Calculated properties

Calculations on HgPtF6 in No. 166 with SevenNet-0 (machine-learned potential) (remark: doubtful: it relaxed to a cell whose proportions differ from the given one's by over 8%) yield a frequency of the lowest Γ-point optical mode (negative values denote imaginary frequencies) of -42.07 cm^-1.
With r²SCAN+rVV10, we obtain for orthorhombic germanium monosulfide a frequency of the lowest Γ-point optical mode (negative values denote imaginary frequencies) of 52.89 cm^-1.
Calculations on ScAl$_{2}$N$_{3}$ in P6$_{3}$mc, no. 186 (+1.12% shear strain between [1-100] and [11-20]) with r2SCAN yield a frequency of the lowest Γ-point optical mode (negative values denote imaginary frequencies) of 73.95 cm^-1, an ε$_{∞}$ (isotropic average) of 5.061 and a static refractive index n(0) averaged over directions of 2.250.
Calculations on TaNbGe$_{4}$ in P2, no. 3 with PET-MAD-S 1.6 (machine-learned potential) yield a frequency of the lowest Γ-point optical mode (negative values denote imaginary frequencies) of 97.82 cm^-1.
With MACE-MPA-0 (machine-learned potential), we obtain for HfMn$_{4}$Al$_{8}$ in I4/mmm, no. 139 a frequency of the lowest Γ-point optical mode (negative values denote imaginary frequencies) of 66.10 cm^-1.
With PET-OMat-S (machine-learned potential), we obtain for GaAlP$_{2}$ in Pmc2$_{1}$, no. 26 a frequency of the lowest Γ-point optical mode (negative values denote imaginary frequencies) of 73.29 cm^-1.
Calculations on Mg$_{2}$HgS$_{2}$Se in Cm, no. 8 with LDA yield a frequency of the lowest Γ-point optical mode (negative values denote imaginary frequencies) of 41.61 cm^-1, an ε$_{∞}$ (isotropic average) of 5.794 and a static refractive index n(0) averaged over directions of 2.407.
Calculations on MgHg$_{5}$S$_{6}$ in Cm, no. 8 with PET-OMat-S (machine-learned potential) yield a frequency of the lowest Γ-point optical mode (negative values denote imaginary frequencies) of 25.17 cm^-1.